| Compound | Symmetry | Functional | Remark | net magnetic moment μ [μB per atom] |
|---|---|---|---|---|
| CaAuOF | R3m | r²SCAN | - | 0.00 |
| LaV₃O₆ | P2₁2₁2₁ | r2SCAN+U | the magnetic order is undecided | 0.00 |
| Mn3PtSb2 | P-4m2 | r²SCAN | - | 0.84 |
| Ti₃Ta₃N₅ | P6₃mc | r²SCAN | - | 0.00 |
| Sr₃PtN₂S₂ | P2₁/c | r²SCAN | - | 0.01 |
| DyAl₂PBr₆ | P2/c | r2SCAN+rVV10 | 4f moments left out | 0.00 |
| ScAl₂N₃ | Pnma | r²SCAN | - | 0.00 |
| Ga3O4 | P63mc | r²SCAN | - | 0.00 |